Calculated properties

[MACE-MPA-0 (machine-learned potential)] In4PSb3 [Pmm2]: volume = 33.4 A^3/atom
[GGA-PBE] Ti₂TaNbN₄ [P2/m, No. 10], +2.4% shear strain between [001] and [010]: mean density of states in a window of roughly ±0.2 eV centred on EF = 0.445 states/eV per atom, E_strain = 2.904 meV/atom, shearing stress = 3.856 GPa
[GGA-PBEsol] HgBe₃S₄ [Pm, No. 6], at 4.5 GPa: calculated lowest direct band-gap energy E_dir = 1.782 eV
[GGA-PBEsol] TiCo₂Ni [P4/mmm, No. 123], +1.6% biaxial strain in the (100) plane: total magnetic moment per atom = 0.42 μ_B/atom
[PET-OMat-S (machine-learned potential)] SnC6 [P6/mmm] (remark: doubtful: it relaxed to a cell whose proportions differ from the given one's by over 8%): c11 = 519.4 GPa, c12 = 113.2 GPa, c13 = -63.12 GPa, c33 = 219.4 GPa, c44 = -0.01 GPa
[GGA-PBEsol] Ti₂NbCN₂ [P3m1, No. 156]: ΔHf = -1.45 eV/atom
[GGA-PBEsol] Sn₂SSe [R-3m, No. 166], at 0.5 GPa: lattice parameter a = 4.125 Å, lattice parameter c = 20.14 Å, ρ = 5.847 g/cm^3, mean nearest-neighbor separation = 2.894 Å, average distance from the Sn site to its 6 nearest neighbors = 2.914 Å
[GGA-PBE] BaSrHf₂O₆ [Pmm2, No. 25], +3.6% uniaxial strain along [001]: calculated band gap Eg = 3.59 eV